{"formula": "cubic perovskite LaScO3", "sg": "Pm-3m", "xc": "WC", "remark": "doubtful: it includes the strain energy of another functional's geometry", "energy difference ΔE with respect to the P2/m phase [meV atom⁻¹]": -10.29}